Crystal, Method, Remark, "E_form (ref. Ru(s), CH4(g), H2(g)) [eV]"
adsorbed Ru(cyclo-C(CH2)CHCHCHCH) on the (0001) facet of ruthenium, r2SCAN+rVV10//rev-vdW-DF2, the same calculation in rev-vdW-DF2 missed its lab check, 6.40